{"compound": "Cu(111) (clean surface)", "system": "reaction Hf(NMe2)4 → Hf(NMe2)3* + NMe2* (Hf(NMe2)4 = tetrakis(dimethylamido)hafnium) at a full inhibitor layer of ethanol (bound by EtOH → C2H5O* + ½ H2; 4.7 per nm²), less one molecule per cell,, 1.48 nm² cell", "method": "optB88-vdW//r2SCAN+rVV10", "remark": "not checked against measurements; a product has no bond to the surface, and might desorb; includes a rearrangement of the surface; the inhibitors move aside, over an unknown barrier", "reaction energy (from the separated reactants to the adsorbed products) [eV]": -1.27}
{"compound": "the aqueous cleavage of the Si-N bond of SiF3-NHSiH3 (a cluster model of silicon nitride) by water (helped by H2PO4⁻)", "system": "3 further explicit waters, etchant at 1 mol/L, associative path", "method": "LC-ωPBE-D3(BJ)/SMD//B3LYP-D4", "remark": "this method missed its lab check", "Gibbs energy of the third intermediate relative to the separated reactants (adduct, 25 °C) [kJ/mol]": -38.1, "Gibbs energy of the fourth intermediate relative to the separated reactants (adduct, 25 °C) [kJ/mol]": -51.5, "Gibbs energy of the fifth transition state relative to the separated reactants (Si-O breaks, 25 °C) [kJ/mol]": -0.5, "Gibbs energy of the fifth intermediate relative to the separated reactants (adduct, 25 °C) [kJ/mol]": -23.6, "Gibbs energy of the sixth transition state relative to the separated reactants (Si-O forms, 25 °C) [kJ/mol]": -2.8, "Gibbs energy of the sixth intermediate relative to the separated reactants (adduct, 25 °C) [kJ/mol]": -32.5}
{"compound": "V", "space_group": "Im-3m, cubic", "system": "H hopping between interstitial positions, no tunneling, under 1 bar of H2, as if the solution stayed dilute and no compound formed", "method": "RPBE + harmonic transition-state theory on rescaled r2SCAN geometries and vibrations", "remark": "the same calculation in r2SCAN missed its lab check on activation energies; run without spin, though r2SCAN would give the crystal moments; rough, as the barrier is comparable to kT; beyond the dilute limit, so only a formal value", "log10 of the permeability in atoms/(m s) (100 °C)": 20.5, "log10 of the permeability in atoms/(m s) (400 °C)": 20.0}
{"compound": "HF-mediated Si–N bond cleavage in the Si(NH2)2F-NHSiH3 cluster model of SiN_x in water", "system": "2 further explicit waters, etchant at 1 mol/L, an alternative to the lowest path found, associative path", "method": "PBE0-D3(BJ)/SMD//B3LYP-D4", "remark": "this method missed its lab check; the vibrations don't confirm a saddle; ωB97M-V's Si-N barriers are far below those from measured etch rates", "Gibbs energy barrier at 25 °C (largest rise from the reactants or any minimum reached first) [kJ/mol]": 49.5}
{"compound": "Ge–Ge bond scission by aqueous HF2⁻ in Ge(GeH3)(SiH3)(OH)-GeH3 (SiGe cluster model)", "system": "3 further explicit waters, etchant at 1 mol/L, direct path with no adduct", "method": "ωB97M-V/SMD//B3LYP-D4", "remark": "this method missed its lab check", "electronic energy of the reactant complex relative to the separated reactants [kJ/mol]": -42.0, "electronic energy of the first intermediate relative to the separated reactants (with the bond broken and a new group on the center) [kJ/mol]": 51.2, "electronic energy of the second transition state relative to the separated reactants (Ge-F forms and 3 H transfers) [kJ/mol]": 80.0, "electronic energy of the second intermediate relative to the separated reactants (with the bond broken and a new group on the center) [kJ/mol]": 73.1, "electronic energy of the third transition state relative to the separated reactants (2 H transfers) [kJ/mol]": 86.6, "electronic energy of the product complex relative to the separated reactants [kJ/mol]": -39.2}
{"compound": "parallel bilayer of boron phosphide on MoS2 in AbA Bc stacking", "system": "sites lettered from the bottom, anions in capitals, strained to a common lattice", "method": "optB86b-vdW", "remark": "not checked against measurements; sensitive to the choice of valence shells", "interlayer spacing between the facing atomic planes [Å]": 3.272}
{"compound": "W(110) (clean surface)", "system": "reaction [C4H3N]H* + MoCl5 → [C4H3N]MoCl4* + HCl at a full inhibitor layer of pyrrole (bound by pyrrole → C4H4N* + ½ H2; 4.7 per nm²), 1.48 nm² cell, gas at 10 Pa", "method": "transition-state theory on optB88-vdW//r2SCAN+rVV10", "remark": "not checked against measurements; each molecule is taken to wait as the bound ion; from a constrained structure, not a true saddle; the adsorbed precursor is ionized, so this holds only at about one per cell; the separated products may be too high; with estimated vibrations", "log10 of the net rate per site in s⁻¹, ignoring competing reactions (250 °C)": -1.3, "log10 of the net rate per site in s⁻¹, ignoring competing reactions (400 °C)": 1.5, "log10 of the net rate per site in s⁻¹, ignoring competing reactions (550 °C)": 2.0}
{"compound": "isolated He⁰–Tl⁰ atom pair", "system": "lowest electronic state found, relative to the separate atoms", "method": "scalar-relativistic PBE0", "remark": "not checked against measurements; lacks spin-orbit coupling, which matters here", "interaction energy (1.2 Å apart) [eV]": 12.25, "interaction energy (1.3 Å apart) [eV]": 8.372, "interaction energy (1.4 Å apart) [eV]": 5.784, "interaction energy (1.5 Å apart) [eV]": 4.033, "interaction energy (1.6 Å apart) [eV]": 2.830, "interaction energy (1.8 Å apart) [eV]": 1.408}
{"compound": "Si(100)(2×1) with two Cl atoms per dimer (one on each Si)", "system": "etch step (*Si)2(*SiCl)SiCl + HCl(g) → (*Si)2SiCl2 + *SiHCl (HCl breaking the Si-Si dimer bond; biaxially strained by +2%), 1.23 nm² cell", "method": "HSE06-D3(BJ)//r2SCAN+rVV10", "remark": "r2SCAN+rVV10 missed its lab check on barriers; a lower path may exist", "activation barrier (from the adsorbed state) [eV]": 1.75, "transition-state energy (relative to the separated reactants) [eV]": 1.59, "reverse barrier [eV]": 1.91, "overall barrier (largest rise from any state to a later one) [eV]": 1.75}
{"compound": "(101)-oriented alpha-cristobalite SiO2 with 4.9 Q3 Si-OH surface sites per nm²", "system": "band of the bend of OH bonded to Si (mixed with the motion of the slab's own bonds; the 2nd highest in wavenumber of 3 such; one mode per cell) at the reacting site before the step Hf-O-H* + ZrCl4 → Hf-O-ZrCl3* + HCl (earlier: HfCl4 binds at O-H and loses Cl as HCl, then H2O replaces the grafted group's Cl with OH, releasing HCl (three times)), 1.6 nm² cell", "method": "r2SCAN+rVV10", "remark": "not checked against measurements", "infrared intensity (per cell, field normal to the surface) [km/mol]": 5.6}
{"compound": "gaseous Pt(OAc)⁺", "system": "singlet, cation of: (acetato)platinum", "method": "ωB97X-D3(BJ)", "Hirshfeld charge on the Pt atom [e]": 0.76, "Hirshfeld charge on the acetato ligand [e]": 0.24}
{"compound": "a polycrystalline bcc Mo interconnect line with a 1 nm nonconducting liner", "system": "trench twice as deep as wide, 295 K, diffuse walls, grain length three times the conductor's width", "method": "PBEsol + a Boltzmann-Landauer line model", "remark": "not checked against measurements; some of the line model's inputs missed their lab checks; the grain boundaries' resistance may not be converged", "resistance per length (12 nm wide trench) [Ω/μm]": 535}
{"compound": "(001)-oriented In surface", "space_group": "I4/mmm, tetragonal", "system": "body-centred tetragonal structure, 17.7 Å slab, relaxed in the 1×1 cell, cut between atomic planes 2.52 Å apart", "method": "r2SCAN meta-GGA", "remark": "in r2SCAN the structure is unstable, or nearly so, even before it's strained", "work function [eV]": 4.09, "measured": "In (tetragonal, I4/mmm): work function 4.12 eV"}
{"compound": "wurtzite AlN with 16.7% In on the cation sublattice", "system": "(0001) film at -1% biaxial strain, one quasi-random Al40In8N48 cell", "method": "r2SCAN meta-GGA", "remark": "the same calculation in r2SCAN+rVV10 missed its lab check", "electromechanical coupling kt² [%]": 3.9}
{"compound": "elementary step Al(CH3)Cl* → Al(CH3)* + Cl* at the Al/Ir-terminated (110) surface of IrAl", "method": "r2SCAN+rVV10//rev-vdW-DF2", "remark": "this method puts whole depositions too far uphill", "reaction energy (each species adsorbed separately) [eV]": 0.02}
{"compound": "H2O impurity (one molecule, intact or as two OH) in amorphous 3:1:1 In-Ga-Zn oxide", "system": "at a site beside a void where it rests at charge 0 as two hydroxyls, with O bonded to Ga at 1.89 Å, In at 2.23 Å, and O bonded to Ga at 1.97 Å, In at 2.23 Å, Fermi level at the conduction band minimum, against water vapour", "method": "HSE06 hybrid DFT", "remark": "a learned potential made the glass; not checked against measurements, and a related check on crystals missed; without dispersion; one site in one model", "formation energy (charge 0) [eV]": -0.72}
{"compound": "gaseous ClF3", "system": "name: chlorine trifluoride", "method": "ωB97M-V//ωB97X-D3(BJ)", "remark": "not checked against measurements", "vertical ionization energy [eV]": 12.80, "adiabatic ionization energy [eV]": 12.38, "vertical electron affinity [eV]": 1.08, "adiabatic electron affinity [eV]": 3.47}
{"compound": "zinc blende GaN with Sc on 16.7% of the cation sites", "system": "stress-free, one quasi-random Ga40Sc8N48 cell", "method": "DFT (PBEsol)", "remark": "not checked against measurements", "energy relative to the wurtzite phase [meV per formula unit]": 30.2}
{"compound": "AlNi3", "space_group": "Pm-3m, cubic", "system": "C interstitial, most stable site, C next to 6 Ni, C taken from diamond", "method": "r2SCAN+rVV10 on rescaled r2SCAN geometries", "remark": "not checked against measurements; run without spin, though r2SCAN would give the crystal moments", "solution energy (without zero-point energy) [eV]": -0.36}
{"compound": "a-Si3N4 with 4.3 NH2/nm² and 4.3 NH/nm²", "system": "reaction N-H* + SiH3(NSi2H6) → N-SiH2(NSi2H6)* + H2, 1.16 nm² cell, gas at 10 Pa", "method": "transition-state theory on optB88-vdW//r2SCAN+rVV10", "remark": "r2SCAN+rVV10 missed its lab check on sticking probabilities; a lower path may exist; an unconfirmed saddle; its edge-sharing tetrahedra may be unusually reactive; one patch of a glass that a learned potential made; the slab has a lower form; with estimated vibrations", "log10 of the net rate per site in s⁻¹, ignoring competing reactions (150 °C)": -4.7, "log10 of the net rate per site in s⁻¹, ignoring competing reactions (250 °C)": -4.1, "log10 of the net rate per site in s⁻¹, ignoring competing reactions (350 °C)": -3.6, "log10 of the net rate per site in s⁻¹, ignoring competing reactions (450 °C)": -3.3}
{"compound": "shorted metal-ferroelectric-metal structure of Pca2_1 Hf0.5Zr0.5O2(001) with Ti-terminated TiN(111) as top and bottom electrodes", "system": "8 cation planes thick, ordered alloy, rock-salt TiN strained to fit the film, abrupt single-domain model, polarization counted from cubic fluorite, with 1 O added for each outermost cation at its top interface, polarized toward the top interface", "method": "LDA on r2SCAN+rVV10 geometries", "remark": "not checked against measurements; a band edge is near the Fermi level in r2SCAN+rVV10, so carriers may spill into the film; the reference film became distorted at an interface", "shift of the top interface's electron barrier from the stoichiometric interface's [eV]": -0.17}
{"compound": "IrSi", "space_group": "Pnma", "system": "slip by [100] on (010), between atomic planes 1.63 Å apart, axes b < a < c", "method": "PBEsol on r2SCAN geometries", "remark": "not checked against measurements", "unstable stacking fault energy (relaxed only along the normal) [mJ/m²]": 1706}
{"compound": "amorphous Al2O3 with 7.2 OH/nm²", "system": "reaction AsH3 → AsH2* + H*, 1.11 nm² cell, gas at 10 Pa", "method": "transition-state theory on HSE06-D3(BJ)//r2SCAN+rVV10", "remark": "r2SCAN+rVV10 missed its lab check on sticking probabilities; one patch of a glass that a learned potential made; the product can fall back, so it assumes a further step that takes 1 s; the slab has a lower form; with estimated vibrations", "log10 of the net rate per site in s⁻¹, ignoring competing reactions (150 °C)": -29.2, "log10 of the net rate per site in s⁻¹, ignoring competing reactions (250 °C)": -25.8, "log10 of the net rate per site in s⁻¹, ignoring competing reactions (350 °C)": -23.4, "log10 of the net rate per site in s⁻¹, ignoring competing reactions (450 °C)": -21.7}
{"compound": "the reaction cyclo[C(CH2)CHCHCHCH]* → cyclo[C(CH)CHCHCHCH]* + H* on Rh(211)", "method": "harmonic transition-state theory on rev-vdW-DF2", "remark": "this method missed its lab check on barriers", "log10 of the forward rate constant in s⁻¹ (200 °C)": 5.9, "log10 of the forward rate constant in s⁻¹ (300 °C)": 7.1, "log10 of the forward rate constant in s⁻¹ (400 °C)": 7.9, "log10 of the backward rate constant in s⁻¹ (300 °C, per site at unit coverages)": 8.5, "log10 of the reaction probability per collision from the gas (300 °C)": 0.0}